First-principles data

| Formula | Case | Functional | Remark | Intrinsic E$_c$ from the steepest slope of the path (forward) [MV/cm] | Ideal coercive field from the steepest point of the switching energy profile, backward [MV/cm] |
|---|---|---|---|---|---|
| orthorhombic Pca21 HfO$_2$ in which La atoms clustered next to one another take 12.5% of the metal sites and 3.12% of the O atoms are removed to balance the charge | uniform P → −P switching, O through the cation planes via Pbcm, unstressed Hf$_{28}$La$_4$O$_{62}$ cell | r2SCAN | the same calculation in r2SCAN+rVV10 missed its lab check; the polar phase is strongly distorted; real films switch at far lower fields | 24.2 | 24.0 |
| Pca2₁ HfO$_2$ with 6.25% Lu on cation sites, compensated by vacancies on 1.56% of O sites | (111)-oriented film at +2% epitaxial strain, biaxial, one Hf$_{30}$Lu$_2$O$_{63}$ special quasirandom structure, uniform switching through the t-phase | LDA | the same calculation in r2SCAN+rVV10 missed its lab check; real films switch at far lower fields | 10.4 | 12.1 |
| Pca2₁ Hf$_{0.5}$Zr$_{0.5}$O$_2$ with 3.12% Be on cation sites, compensated by vacancies on 1.56% of O sites | Zr$_{16}$Hf$_{15}$BeO$_{63}$ SQS (one configuration), (111) film strained biaxially by 0%, collective polarization reversal with role reversal of polar and spacer layers | PBEsol | the same calculation in r2SCAN+rVV10 missed its lab check; real films switch at far lower fields | 11.2 | 10.6 |
| o-HfO$_2$ (Pca2_1) anion-doped with Se on 3.12% of the anion sublattice | polarization flipped uniformly in a stress-free Hf$_{32}$O$_{62}$Se$_2$ cell, polar layers and nonpolar spacers trading roles | r2SCAN | the same calculation in r2SCAN+rVV10 missed its lab check; real films switch at far lower fields | 16.4 | 16.9 |
| wurtzite AlN co-doped with Sr (8.33% of cation sites) and Ge (8.33% of cation sites) | zero external stress, single Al$_{40}$Sr$_4$Ge$_4$N$_{48}$ SQS cell, concerted ferroelectric switching via layered hexagonal geometry | PBEsol | the same calculation in r2SCAN+rVV10 missed its lab check; real films switch at far lower fields | 32.2 | 32.5 |
| cation-codoped polar orthorhombic HfO$_2$ containing Mg (6.25% of cation sites) and W (6.25% of cation sites) | fully relaxed, one Hf$_{28}$Mg$_2$W$_2$O$_{64}$ SQS, uniform shift-across (SA) switching path through Pbcm, O passing through the cation planes | PBEsol | the same calculation in r2SCAN+rVV10 missed its lab check; real films switch at far lower fields | 17.8 | 17.0 |
| Pca2₁ HfO$_2$ with 6.25% Gd on cation sites, compensated by vacancies on 1.56% of O sites | (001) thin film, in-plane biaxial strain +1%, one Hf$_{30}$Gd$_2$O$_{63}$ quasirandom supercell, homogeneous ferroelectric switching along the Pbcm path in which O²⁻ penetrates the cation planes | r2SCAN+rVV10 | this method missed its lab check; real films switch at far lower fields | 17.9 | 17.5 |
| w-Al$_{0.67}$Sc$_{0.33}$N with 2.08% As on the anion sublattice | zero external stress, single Al$_{32}$Sc$_{16}$N$_{47}$As SQS cell, concerted ferroelectric switching via layered hexagonal geometry | r2SCAN+rVV10 | this method missed its lab check; real films switch at far lower fields | 15.1 | 14.5 |